{"formula": "monoclinic ZrO2", "sg": "P21/c", "case": "Hf on Zr's site next to Ta on Zr's site, charge 0, spin 1/2, about C1 symmetry, nucleus: O with 1 Ta at 2.12 Å, 1 Hf at 2.16 Å and 2 Zr at 2.26 to 2.28 Å, 2.12 Å from the atom with the most spin", "xc": "HSE06", "¹⁷O principal hyperfine coupling constant (smallest in magnitude) [MHz]": 3.75, "intermediate-magnitude principal value of the ¹⁷O hyperfine tensor [MHz]": -4.17, "¹⁷O HFC principal value Aii (greatest in magnitude) [MHz]": 5.01, "core contribution to the ¹⁷O Fermi contact term [MHz]": 0.74}
{"formula": "bare Ru(0001)", "case": "ordered monolayer of C6H6O (R-OH → RO* + ½ H2, R = phenyl), 3.17 molecules per nm², 1 per cell", "xc": "optB88-vdW on rev-vdW-DF2 geometries", "remark": "not checked against measurements; noisy by about 0.05 eV", "bare-substrate work function [eV]": 5.32}